Calculated properties

With r²SCAN+rVV10, we obtain for Y5Bi4S (I4/m) a K_0 of 65 GPa. Calculations on YSbO3 (R3m) with DFT (r2SCAN) yield a first-neighbor distance r(Sb–O) of 1.98 Å and a first-neighbor distance r(Y–O) of 2.19 Å. With r²SCAN+rVV10, we obtain for potassium monophosphide (P212121) an average Bader volume of K of 22.2 Å^3 and an average Bader volume of P of 32.2 Å^3. With DFT (r2SCAN), we obtain for Sc3IrSi3 (C2/m) a bare intraband plasma frequency ħω_p of 2.41 eV, a minimum Drude plasma frequency over polarization directions of 2.29 eV, a lowest-energy plasmon of 17.57 eV, a solar absorptance at zero transmittance of 51 %, a luminous transmittance of a 10 nm thick film of 31 % and a hyperbolic window width of 0.00 eV. With DFT (r2SCAN), we obtain for Nb2Cr4Si5 (Ibam) a resistivity–mean free path product along the worst axis of 59.0 ×10⁻¹⁶ Ω m². Calculations on Cs4SrSn3Se9 (R3) with r²SCAN+rVV10 yield a centre of gravity of the occupied Se 4p states with respect to the top of the valence band of -1.34 eV. With r²SCAN shifted to the HSE06 gap, we obtain for K3InF6 (Pn-3) a direct absorption onset at α = 10 μm⁻¹ of 8.37 eV, an absorption coefficient at 589 nm from direct transitions of 0.00 per μm and a η_max of an ideal 0.5 μm thick solar cell (direct transitions only) of 0.0 %. With r²SCAN+rVV10, we obtain for YAgP2S6 (P-31c) a first-neighbor distance r(P–S) of 2.03 Å, a first-neighbor distance r(Y–S) of 2.75 Å and a first-neighbor distance r(Ag–S) of 2.80 Å. Calculations on LuMg2MnH8 (P-3m1) with DFT (r2SCAN) yield a ΔH_f of -0.37 eV per atom. Calculations on Y5Cu4Zn (P4/mmm) with DFT (r2SCAN) yield an average Bader charge of Y of 1.50 e, an average Bader charge of Cu of -1.52 e and an average Bader charge of Zn of -1.41 e. With hybrid DFT (HSE06), we obtain for NaRaBS3 (C2/m) a calculated direct gap E_g^dir of 3.62 eV, a calculated band gap in the presence of spin-orbit coupling of 3.41 eV and a calculated smallest direct gap including spin–orbit coupling (SOC) of 3.62 eV. With r²SCAN+rVV10, we obtain for RbZnAuS2 (Cmme) a calculated smallest direct gap including spin–orbit coupling (SOC) of 1.92 eV. With DFT (r2SCAN), we obtain for ScHfRhCu (F-43m) an average Bader charge of Sc of 1.56 e, an average Bader charge of Hf of 1.50 e, an average Bader charge of Rh of -2.03 e and an average Bader charge of Cu of -1.04 e. With DFT (r2SCAN), we obtain for SrCo2Zn3 (P6/mmm) a cell volume per atom of 17.1 A^3/atom. With DFT (r2SCAN), we obtain for Hf5Ru4In (P4/mmm) a plasma energy of 2.91 eV, a r.m.s. Fermi speed of 4.26 ×10⁵ m/s, a product of electrical resistivity ρ and carrier mean free path λ of 27.1 ×10⁻¹⁶ Ω m², a smallest principal plasma frequency of 2.65 eV, a largest intraband plasma frequency of 3.03 eV and a product of bulk resistivity and mean free path (ρ_0λ) along the optimal axis of 26.4 ×10⁻¹⁶ Ω m². With r²SCAN+rVV10, we obtain for C11H12O5N2 (P1) a first-neighbor distance r(H–N) of 1.02 Å, a first-neighbor distance r(C–H) of 1.08 Å, a first-neighbor distance r(C–O) of 1.21 Å, a first-neighbor distance r(O–N) of 1.22 Å and a C–C nearest-neighbor distance of 1.38 Å. With DFT (r2SCAN), we obtain for Ca2Rh3PdGa4 (P-4m2) a resistivity–mean free path product along the worst axis of 25.4 ×10⁻¹⁶ Ω m². Calculations on Tl2Sc2USe6 (C2/m) with r²SCAN+rVV10 yield a m_h* (∥ b) of 1.4 m_0, an a-axis hole effective mass of 1.7 m_0 and an out-of-plane hole effective mass (⊥ ab) of 25 m_0. Calculations on dipotassium hexafluorozirconate (Cmcm) with DFT (r2SCAN) yield an electron effective mass along the c axis of 12 m_0. With DFT (r2SCAN), we obtain for La2CuAu3 (Pmm2) a cell volume per atom of 23.6 A^3/atom. Calculations on ScMo2Al (F-43m) with DFT (r2SCAN) yield a reflectivity for light of wavelength 450 nm of 50 %, a reflectivity for light of wavelength 550 nm of 47 %, a reflectivity for light of wavelength 633 nm of 55 % and a reflectivity for light of wavelength 650 nm of 55 %. With hybrid DFT (HSE06), we obtain for huntite-type CeFe3(BO3)4 a calculated direct gap E_g^dir of 2.33 eV. Calculations on Tl3Y2NpTe6 (C2/m) with r²SCAN+rVV10 yield a Np spin moment magnitude (with SOC) of 3.70 μ_B. Calculations on La2PdAu3Ge4 (P4mm) with DFT (r2SCAN) yield a shear modulus μ of 35.1 GPa, an elastic modulus of 94.8 GPa, a Poisson ratio (ν) of 0.35, a density ρ of 10.2 g cm⁻³, a hydrostatic bulk modulus of 106 GPa and an elastic anisotropy (universal index) of 0.15.